A surface Co atom (bonded to H and 9 Co; level with the adsorbate-free surface's top heavy atom; one of 2 alike) beside reacted MeSH (split into CH3S (on Co) and H (on Co)) on bare Co(0001) slab (coverage 1.19 × 10¹⁴ cm⁻²) was studied in r²SCAN ΔSCF on r²SCAN+rVV10 geometries (remark: its lab check passed, but had no case like this; other products may be lower; about the mean of a spin-split line), where its E_B(Co 2p3/2) − E_B(substrate Co 2p3/2) equals -0.03 eV, its initial-state Co 2p3/2 chemical shift referenced to the substrate signal equals -0.05 eV and its Co 2p3/2 XPS shift due to final-state effects, measured from the substrate's own peak equals 0.02 eV.
Within r²SCAN ΔSCF on r²SCAN+rVV10 geometries, a surface Co atom (bonded to 7 Si, and to Br of the adsorbate; 0.5 Å below the adsorbate-free surface's top heavy atom; one of 2 alike) beside reacted Br2 (split into 2 × Br (on Co and Si)) on bare CoSi2(111), ending in a Si-Co-Si trilayer (coverage 0.91 per nm²) (remark: its lab check passed, but had no case like this; other products may be lower) is found to have an E_B(Co 2p3/2) − E_B(substrate Co 2p3/2) of -0.31 eV, an initial-state Co 2p3/2 chemical shift referenced to the substrate signal of -0.13 eV and a Co 2p3/2 XPS shift due to final-state effects, measured from the substrate's own peak of -0.18 eV.